First-principles data

At the HSE06 hybrid DFT level, a bromine atom occupying an oxygen lattice site (Br_{O}) in anatase (titanium(IV) oxide) (atoms exchanged with reservoirs of the pure elements) (remark: not checked against measurements) shows a formation energy with Fermi level in mid gap of 3.52 eV, a most stable charge with Fermi level in mid gap of 1 e, a formation energy with Fermi level at valence band top (charge +5) of -4.40 eV, a formation energy with Fermi level at valence band top (charge +3) of -1.62 eV and a formation energy with Fermi level at valence band top (charge +1) of 1.68 eV. At the HSE06 hybrid DFT level, a titanium atom occupying an yttrium lattice site (Ti_{Y}) in rhombohedral yttrium oxide fluoride (R-3m, #166) (atoms exchanged with reservoirs of the pure elements) (remark: a hybrid suits this metal reservoir poorly; not checked against measurements) shows a formation energy with Fermi level in mid gap of 1.98 eV, a most stable charge with Fermi level in mid gap of 1 e, a formation energy with Fermi level at valence band top (charge +1) of -1.34 eV, a formation energy with Fermi level at valence band top (charge 0) of 2.75 eV and a formation energy with Fermi level at valence band top (charge -1) of 7.86 eV. At the rev-vdW-DF2 with HSE06 band edges level, a gadolinium atom occupying a silicon lattice site (Gd_{Si}) in ZrSiO4 (zirconium(IV) silicate) (I41/amd, #141) (atoms exchanged with reservoirs of the pure elements) (remark: not converged with the cell's size; the guest's 4f shell is frozen; not checked against measurements) shows a formation energy with Fermi level in mid gap of 3.43 eV and a most stable charge with Fermi level in mid gap of -1 e. At the r²SCAN with HSE06 band edges level, a tin atom occupying an aluminum lattice site (Sn_{Al}) in Al7BN8 (Cm, #8) (ordered alloy, Wyckoff 4b, NN: 4 N, d_avg = 1.90 Å, Δμi = 0 vs. pure elements) (remark: not checked against measurements) shows a formation energy with Fermi level in mid gap of 4.11 eV and a most stable charge with Fermi level in mid gap of 1 e. According to rev-vdW-DF2 with HSE06 band edges, a sulfur atom occupying a phosphorus lattice site (S_{P}) in ordered InAs0.25P0.75 (P-43m, #215) (chemically ordered alloy, elemental reservoirs (Δμi = 0 for all species)) (remark: not checked against measurements) has a formation energy with Fermi level in mid gap of -0.78 eV and a most stable charge with Fermi level in mid gap of 1 e. According to rev-vdW-DF2 with HSE06 band edges, interstitial Zn in rutile GeO2 (P42/mnm) (with the pure elements as reservoirs) (remark: a lower state may be missing; not checked against measurements) has a formation energy with Fermi level in mid gap of 1.69 eV and a most stable charge with Fermi level in mid gap of 2 e. According to HSE06 hybrid DFT, a platinum atom occupying a gallium lattice site (Pt_{Ga}) in ZnInGaO4 (IGZO) (R3m, #160) (atoms exchanged with reservoirs of the pure elements) (remark: a hybrid suits this metal reservoir poorly; not checked against measurements) has a formation energy with Fermi level in mid gap of 5.56 eV, a most stable charge with Fermi level in mid gap of 0.00 e, a formation energy with Fermi level at valence band top (charge +1) of 4.57 eV, a formation energy with Fermi level at valence band top (charge 0) of 5.56 eV and a formation energy with Fermi level at valence band top (charge -1) of 7.65 eV. At the HSE06 hybrid DFT level, Gd on Nb's site in B-Nb2O5 (C2/c) (with the pure elements as reservoirs) (remark: a hybrid suits this metal reservoir poorly; the guest's 4f shell is frozen; not checked against measurements) shows a formation energy with Fermi level in mid gap of 1.32 eV, a most stable charge with Fermi level in mid gap of -2 e, a formation energy with Fermi level at valence band top (charge 0) of 3.19 eV, a formation energy with Fermi level at valence band top (charge -1) of 4.34 eV and a formation energy with Fermi level at valence band top (charge -2) of 5.49 eV. According to rev-vdW-DF2 with HSE06 band edges, interstitial W in FeSi-type RuSi (P213) (with the pure elements as reservoirs) (remark: an unsure finite-size correction; a lower state may be missing; not checked against measurements) has a formation energy with Fermi level in mid gap of 7.17 eV and a most stable charge with Fermi level in mid gap of 2 e. At the r²SCAN with HSE06 band edges level, a molybdenum atom occupying a carbon lattice site (Mo_{C}) in 4H-carborundum (P63mc, #186) (at the 2b position with 4 silicon neighbors averaging 1.88 Å away, atoms exchanged with the elements in their pure form) (remark: not converged with the cell's size; not checked against measurements) shows a formation energy with Fermi level in mid gap of 8.11 eV and a most stable charge with Fermi level in mid gap of 1 e. At the HSE06 hybrid DFT level, Sb on Al's site in In3AlAs4 (P-43m) (an ordered alloy, with the pure elements as reservoirs) (remark: not checked against measurements) shows a formation energy with Fermi level in mid gap of 2.14 eV, a most stable charge with Fermi level in mid gap of 2 e, a formation energy with Fermi level at valence band top (charge +2) of 1.10 eV and a formation energy with Fermi level at valence band top (charge +1) of 1.81 eV. According to r²SCAN with HSE06 band edges, Ca on Hf's site in monoclinic HfO2 (P21/c) (with the pure elements as reservoirs) (remark: not checked against measurements) has a formation energy with Fermi level in mid gap of 3.46 eV and a most stable charge with Fermi level in mid gap of -2 e. According to rev-vdW-DF2 with HSE06 band edges, F on N's site in BN (F-43m) (with the pure elements as reservoirs) (remark: not checked against measurements) has a formation energy with Fermi level in mid gap of 3.93 eV and a most stable charge with Fermi level in mid gap of 2 e. According to HSE06 hybrid DFT, a tin atom occupying a phosphorus lattice site (Sn_{P}) in zinc-blende aluminum monophosphide (atoms exchanged with reservoirs of the pure elements) (remark: not checked against measurements) has a formation energy with Fermi level in mid gap of 3.55 eV, a most stable charge with Fermi level in mid gap of 0.00 e, a formation energy with Fermi level at valence band top (charge +2) of 2.79 eV, a formation energy with Fermi level at valence band top (charge +1) of 2.86 eV, a formation energy with Fermi level at valence band top (charge 0) of 3.55 eV and a formation energy with Fermi level at valence band top (charge -1) of 4.78 eV. At the rev-vdW-DF2 with HSE06 band edges level, In on Li's site in ferroelectric LiTaO3 (R3c) (with the pure elements as reservoirs) (remark: not checked against measurements) shows a formation energy with Fermi level in mid gap of 1.42 eV and a most stable charge with Fermi level in mid gap of 2 e. At the HSE06 hybrid DFT level, a ruthenium atom occupying a silicon lattice site (Ru_{Si}) in sinoite (disilicon dinitride oxide) (atoms exchanged with reservoirs of the pure elements) (remark: a hybrid suits this metal reservoir poorly; not checked against measurements) shows a formation energy with Fermi level in mid gap of 6.67 eV, a most stable charge with Fermi level in mid gap of 0.00 e, a formation energy with Fermi level at valence band top (charge +1) of 5.21 eV, a formation energy with Fermi level at valence band top (charge 0) of 6.67 eV, a formation energy with Fermi level at valence band top (charge -1) of 10.25 eV and a formation energy with Fermi level at valence band top (charge -2) of 15.32 eV. According to rev-vdW-DF2 with HSE06 band edges, interstitial Cu in Dy2O3 (Ia-3) (with the pure elements as reservoirs) (remark: a lower state may be missing; the guest's 4f shell is frozen; not checked against measurements) has a formation energy with Fermi level in mid gap of 2.16 eV and a most stable charge with Fermi level in mid gap of 1 e. At the r²SCAN+rVV10 with HSE06 band edges level, a lithium interstitial defect (Li_{i}) in 2H-tungsten(IV) sulfide (P63/mmc, #194) (atoms exchanged with reservoirs of the pure elements) (remark: a lower state may be missing; not checked against measurements) shows a formation energy with Fermi level in mid gap of -0.88 eV and a most stable charge with Fermi level in mid gap of 1 e. At the r²SCAN with HSE06 band edges level, a hydrogen interstitial defect (H_{i}) in rutile tin(IV) oxide (atoms exchanged with reservoirs of the pure elements) (remark: not checked against measurements) shows a formation energy with Fermi level in mid gap of -1.21 eV and a most stable charge with Fermi level in mid gap of 1 e. At the rev-vdW-DF2 with HSE06 band edges level, a tin atom occupying a titanium lattice site (Sn_{Ti}) in ordered PbZr0.5Ti0.5O3 (R3m, #160) (atoms exchanged with reservoirs of the pure elements) (remark: not checked against measurements) shows a formation energy with Fermi level in mid gap of 4.46 eV and a most stable charge with Fermi level in mid gap of 0.00 e. At the r²SCAN+rVV10 with HSE06 band edges level, a bromine atom occupying a selenium lattice site (Br_{Se}) in cristobalite-like germanium(IV) selenide (I-42d, #122) (atoms exchanged with reservoirs of the pure elements) (remark: not checked against measurements) shows a formation energy with Fermi level in mid gap of 0.55 eV and a most stable charge with Fermi level in mid gap of 1 e. At the r²SCAN with HSE06 band edges level, a cobalt interstitial defect (Co_{i}) in C (carbon) (Fd-3m, #227) (atoms exchanged with reservoirs of the pure elements) (remark: a lower state may be missing; not checked against measurements) shows a formation energy with Fermi level in mid gap of 14.92 eV and a most stable charge with Fermi level in mid gap of 0.00 e. At the r²SCAN with HSE06 band edges level, a carbon atom occupying a fluorine lattice site (C_{F}) in alpha-aluminum trifluoride (R-3c, #167) (atoms exchanged with reservoirs of the pure elements) (remark: not checked against measurements) shows a formation energy with Fermi level in mid gap of 11.20 eV and a most stable charge with Fermi level in mid gap of 0.00 e. According to rev-vdW-DF2 with HSE06 band edges, an antimony atom occupying a selenium lattice site (Sb_{Se}) in monoclinic arsenic(III) selenide (at the 4e position coordinated by 2 As atoms, mean bond length 2.45 Å, using elemental reservoirs) (remark: not checked against measurements) has a formation energy with Fermi level in mid gap of 1.03 eV and a most stable charge with Fermi level in mid gap of -1 e. According to r²SCAN+rVV10 with HSE06 band edges, Cr on Hf's site in 1T-HfS2 (P-3m1) (with the pure elements as reservoirs) (remark: not checked against measurements) has a formation energy with Fermi level in mid gap of 3.01 eV and a most stable charge with Fermi level in mid gap of -1 e. At the rev-vdW-DF2 with HSE06 band edges level, interstitial Cu in HfZrO4 (Cmmm) (with the pure elements as reservoirs) (remark: a lower state may be missing; not checked against measurements) shows a formation energy with Fermi level in mid gap of 1.80 eV and a most stable charge with Fermi level in mid gap of 1 e. At the rev-vdW-DF2 with HSE06 band edges level, a sodium atom occupying a cerium lattice site (Na_{Ce}) in ceria (cerium(IV) oxide) (atoms exchanged with reservoirs of the pure elements) (remark: not checked against measurements) shows a formation energy with Fermi level in mid gap of 9.06 eV and a most stable charge with Fermi level in mid gap of -3 e. At the r²SCAN with HSE06 band edges level, a gallium atom occupying a silicon lattice site (Ga_{Si}) in α-trisilicon tetranitride (Wyckoff position 6c, 4-fold coordinated by N, mean distance 1.73 Å, elemental reservoirs) (remark: not checked against measurements) shows a formation energy with Fermi level in mid gap of 1.73 eV and a most stable charge with Fermi level in mid gap of -1 e. At the r²SCAN with HSE06 band edges level, interstitial Cu in tetragonal PbTiO3 (P4mm) (with the pure elements as reservoirs) (remark: a lower state may be missing; not checked against measurements) shows a formation energy with Fermi level in mid gap of 1.85 eV and a most stable charge with Fermi level in mid gap of 2 e. At the HSE06 hybrid DFT level, a sodium atom occupying a zirconium lattice site (Na_{Zr}) in tetragonal zirconium oxide (atoms exchanged with reservoirs of the pure elements) (remark: a hybrid suits this metal reservoir poorly; not checked against measurements) shows a formation energy with Fermi level in mid gap of 7.14 eV, a most stable charge with Fermi level in mid gap of -3 e, a formation energy with Fermi level at valence band top (charge -1) of 12.45 eV and a formation energy with Fermi level at valence band top (charge -3) of 15.75 eV. At the rev-vdW-DF2 with HSE06 band edges level, B on Mg's site in rutile MgF2 (P42/mnm) (with the pure elements as reservoirs) (remark: not checked against measurements) shows a formation energy with Fermi level in mid gap of 5.12 eV and a most stable charge with Fermi level in mid gap of 1 e. According to rev-vdW-DF2 with HSE06 band edges, a gallium atom occupying a cadmium lattice site (Ga_{Cd}) in hawleyite (cadmium(II) sulfide) (atoms exchanged with reservoirs of the pure elements) (remark: not checked against measurements) has a formation energy with Fermi level in mid gap of -0.52 eV and a most stable charge with Fermi level in mid gap of 1 e.